DFT results

Within ωB97M-V//r2SCAN+rVV10, HNMe2 adsorbed on amorphous SiO2 with 2.1 OSiMe3 and 2.1 OH per nm² (molecular adsorption, coverage 0.69 nm⁻²) (remark: not checked against measurements; distant slab atoms move, so it may depend on the cell's size; one small patch, and a learned potential made the glass; the surface is metastable, as it has a lower form) is found to have an adsorption energy, defined as E(adsorbate/surface) − E(surface) − E(free adsorbate) of -0.88 eV.
Within transition-state theory on optB88-vdW//r2SCAN+rVV10, the reaction O-H* + MoO2Br2 → O-MoO2Br* + HBr on TiN(111), with a full layer of O in the places of the next N, and H on one O in three (0.93 nm² cell, gas at 10 Pa) (remark: r2SCAN+rVV10 missed its lab check on sticking probabilities; a structure isn't fully relaxed; the path was followed in a higher electronic state) is found to have a decadic logarithm of the reverse reaction rate constant, k in s⁻¹, at 250 °C of 10.0.
Within r2SCAN, a Ga atom (bonded to 4 O; 3.99 Å from the defect) at interstitial H (charge -1; as a hydroxyl; nearest metals Zn at 2.4 Å, Ga at 2.5 Å, In at 2.5 Å, In at 2.8 Å and Ga at 3.2 Å) in low-density a-InGaZnO4 (ρ = 5.53 g/cm³) (remark: such values missed their lab check; a learned potential made the glass; metals trap two of the electrons, and in HSE06 such forms are almost never as stable as charge +1; includes a lasting rearrangement of the glass) is found to have a ⁷¹Ga NMR quadrupolar coupling parameter C_Q of -22.9 MHz and an asymmetry parameter of the nuclear quadrupole interaction of 0.42.
a-HfO2/a-InGaZn4O7 interface with a nearby oxygen vacancy (2.7 Å into the amorphous InGaZn4O7 from interface 1, total charge +2, reaction: H in the O vacancy + H on a nearby anion → the vacancy + H2) was studied in r2SCAN (remark: one path at one site in one model; not checked against measurements), where its activation energy of the forward reaction equals 0.64 eV, its reverse activation energy equals 0.22 eV and its reaction energy, ΔE equals 0.42 eV.
Within RPBE//rev-vdW-DF2, PF adsorbed on Co/Si-terminated CoSi(100) (remark: the same calculation in rev-vdW-DF2 missed its lab check) is found to have a formation energy referenced to gas-phase HF, PH3 and H2 of -0.54 eV.
Within DLPNO-CCSD(T)/CBS//B3LYP-D4 plus ωB97M-V/SMD solvation, the reaction HBr + Ga(OH)2(NH2)(H2O) → NH3 + GaBr(OH)2(H2O) in aqueous solution (1 mol dm⁻³ in pure water, undissociated forms, no explicit solvent) (remark: checked against only a few measurements) is found to have a Gibbs free energy change for the reaction at 25 °C of -29.7 kJ mol⁻¹.
the gas-phase reaction Hf(CF3)Cl3 → Hf(CF3)Cl2 + Cl was studied in CCSD(T)//PBE0-D3(BJ) (remark: not checked against measurements; a species has a lower, rearranged form), where its BDE at 298 K equals 520.0 kJ mol⁻¹.
Within ωB97M-V/SMD//B3LYP-D4 with no outer waters, the aqueous conversion of [Zn(CHN4)(H2O)5]⁺ (octahedral, singlet, ligand bound by 1 ring N) to [Zn(CHN4)(H2O)4]⁺ (trigonal bipyramidal, singlet, ligand bound by 1 ring N) (balanced by liquid water; ligand, in any protonation state: tetrazolate) (remark: not checked against measurements) is found to have a standard Gibbs energy difference (products − reactants) at 25 °C of 3.4 kJ mol⁻¹.
A nearest-neighbor N_i–N_i pair in monoclinic HfO2 in P21/c, monoclinic (charge +1, spin 1/2, about C1 symmetry, nucleus: Hf with 7 O at 2.04 to 2.52 Å and 2 N at 2.12 to 2.64 Å, 2.12 Å from the atom with the most spin) was studied in HSE06 (remark: this charge is never the stable one), where its spin density integrated over the atom's Voronoi cell equals 0.013 electrons, its local s-channel spin population (PAW-sphere projection) equals 0.001 electrons, its net p-electron spin within the atom's projector augmented-wave sphere equals 0.002 electrons and its d-orbital spin population in the atom's PAW sphere equals 0.012 electrons.
Within r2SCAN, an O atom (bonded to 1 In and 2 Ga; 3.57 Å from the defect) at interstitial H (charge -1; as a hydroxyl; nearest metals Ga at 2.3 Å, Ga at 2.6 Å, Ga at 2.7 Å, In at 2.8 Å and Ga at 3.1 Å) in amorphous In-Ga mixed oxide with a molar In-to-Ga ratio of 1:2 (remark: not checked against measurements; a learned potential made the glass; metals trap two of the electrons, and in HSE06 such forms are almost never as stable as charge +1; includes a lasting rearrangement of the glass; without the cell's charged background, about 0.2 eV higher per unit of positive charge; with the core hole its sign may differ) is found to have an initial-state O 1s binding energy relative to the average for oxygen in the defect-free film of -0.49 eV and an initial-state O 1s core-level binding energy shift relative to the same atom in the defect-free structure of -0.38 eV.
Mo(CO)6 adsorbed on bare Cu(111) slab (0.88 nm² supercell) was studied in optB88-vdW//r2SCAN+rVV10 (remark: not checked against measurements), where its ΔE_ads for the molecularly adsorbed state (negative = stable) equals 0.00 eV.
polar orthorhombic (Pca21) ZrO2 with Al on 6.25% of the cation sites, Ce on 3.12% of the cation sites and compensating vacancies on 1.56% of the O sites (stress-free, one quasi-random Zr29Al2CeO63 cell, uniform polarization reversal with oxygen crossing the cation planes, through Pbcm) was studied in HSE06 on r2SCAN+rVV10 geometries, where its computed Eg (at the transition state) equals 3.57 eV.
the removal of one chlorine atom from an isolated VCl3(NCO) molecule to leave VCl2(NCO) was studied in r2SCAN-D4//ωB97X-D3(BJ) (remark: not checked against measurements), where its dissociation energy at 0 K equals 3.51 eV.
Within r2SCAN+rVV10, HCl adsorbed on bare InAs(110) (coverage 0.64 per nm², intact) is found to have a net atoms-in-molecules (Bader) charge on the adsorbate of -0.13 e and an adsorption-induced vacuum level shift of 0.05 eV.
Within PBEsol (partly with r2SCAN force constants) + T-matrix and Boltzmann transport, a Sn_Ga center in GaSb-I ([defect] = 1×10²⁰ cm⁻³, q = +1, ignoring scattering from mobile carriers) (remark: the same calculation in r2SCAN missed its lab check on dopants that give free carriers; the defect's scattering is probably a little low; the host's gap nearly or wholly closes in this functional) is found to have a drop in κ_lat at T = 300 K of 21 % and an added lattice thermal resistivity Δ(1/κL) at 300 K of 9.0 m K/kW.
Within rev-vdW-DF2, the reaction CH3N(CH)NH2* → CH3NCH* + NH2* on Ru(0001) is found to have a TS bond distance of the cleaving N–N bond of 1.86 Å, a rigid-slab imaginary frequency at the first-order saddle point, given as a positive number of 398 1/cm, a net QTAIM charge on the adsorbate in the transition state of -0.44 e and a zero-point energy contribution to the forward activation barrier of -0.08 eV.